rSCAN run on AlAuTa2 (space group Cmm2, no. 35) finished: atomic volume = 17.1 Å^3/atom
HISS run on LaLuV2O8 (space group I-4m2) (remark: without LO-TO splitting) finished: highest Γ-point phonon frequency = 970 cm-1